Calculated properties

r²SCAN run on SiGe (F-43m) with Ga on 0.926% of the Si sites (2.2×10²⁰ cm⁻³), ordered alloy, periodic array of neutral dopants, at the undoped r2SCAN lattice, no spin-orbit coupling (remark: not checked against measurements) finished: Fermi level depth below the valence band maximum (undoped host, rigid-band approximation, same hole concentration) = 0.137 eV, density of states at the Fermi energy for a rigid-band model of the pristine host with equal hole density = 2.5e+21 per eV per cm³
HSE06 on r2SCAN+rVV10 geometries run on WS2 (2H polytype, P63/mmc) containing 7.7×10²⁰ As atoms per cm³ on 2.08% of its S lattice sites, bulk layered crystal, periodic array of neutral dopants, at the undoped r2SCAN+rVV10 lattice, no spin-orbit coupling (remark: not checked against measurements) finished: hole Fermi energy measured down from the top of the valence band = 0.452 eV, distance of the Fermi level below the bottom of the conduction band = 1.932 eV